Simulation summary

r2SCAN+rVV10 run on K4N2Br3 (C2/c, monoclinic) finished: electron effective mass = 42.00 mₑ
r²SCAN run on Ru2Pt (I4/mmm, tetragonal) finished: imaginary part of the dielectric constant due to interband transitions at 0.5 eV = 105, imaginary part of the dielectric constant due to interband transitions at 0.75 eV = 97, imaginary part of the dielectric constant due to interband transitions at 1 eV = 112, imaginary part of the dielectric constant due to interband transitions at 1.25 eV = 79, imaginary part of the dielectric constant due to interband transitions at 1.5 eV = 66, imaginary part of the dielectric constant due to interband transitions at 2 eV = 44
r²SCAN run on BaAl4As2O12 (I4/m, tetragonal) finished: barium 5p occupation number per atom = 5.9, VBM-referenced center of mass of the occupied Ba 5p partial DOS = -10.54 eV, aluminum 3p occupation number per atom = 0.7, VBM-referenced center of mass of the occupied Al 3p partial DOS = -4.03 eV, arsenic 4s occupation number per atom = 0.7, VBM-referenced center of mass of the occupied As 4s partial DOS = -9.46 eV
r²SCAN run on Y2Mg2Pd3 (C2/m) finished: density of electronic states at ε_F = 0.59 per eV per atom
r²SCAN run on Zr6Sb2P (P-62m, hexagonal) finished: imaginary part of the dielectric constant due to interband transitions at 3 eV = 11, imaginary part of the dielectric constant due to interband transitions at 5 eV = 6.7
r2SCAN+rVV10 run on La4Rh3Bi8 (P-4m2, tetragonal) finished: density of states at the Fermi level with spin-orbit coupling = 0.69 per eV per atom
r²SCAN run on NbIr7 (Fm-3m, cubic) finished: distance between nearest iridium atoms = 2.74 Å, Nb–Ir nearest-neighbor distance = 2.74 Å
r2SCAN+SOC run on YCo3ZnB (P6/mmm, hexagonal) finished: m_orb(Co) for M ∥ c = 0.054 Bohr magnetons, orbital magnetic moment of cobalt with spins along the a axis = 0.054 Bohr magnetons
r²SCAN run on Zn6GaAl12 (R-3) finished: imaginary part of the dielectric constant due to interband transitions at 3 eV = 8.3, imaginary part of the dielectric constant due to interband transitions at 5 eV = 1.3
r²SCAN run on Ca2SiN2 (Cmce, orthorhombic) finished: silicon 3p occupation number per atom = 2.0, centre of gravity of the occupied Si 3p states with respect to the Fermi energy = -4.10 eV, nitrogen 2p occupation number per atom = 4.7, centre of gravity of the occupied N 2p states with respect to the Fermi energy = -3.37 eV
r2SCAN+U run on RbTlNpBr6 (P-31c, trigonal) finished: Bader volume averaged over Rb sites = 29.8 Å³, Bader volume averaged over Tl sites = 34.9 Å³, Bader volume averaged over Np sites = 19.6 Å³, Bader volume averaged over Br sites = 42.7 Å³
r²SCAN run on Mg4Pd2PtAu (R-3m, rhombohedral) finished: Bader partial charge averaged over Mg sites = 1.61 e, Bader partial charge averaged over Pd sites = -1.28 e, Bader partial charge averaged over Pt sites = -2.12 e, Bader partial charge averaged over Au sites = -1.76 e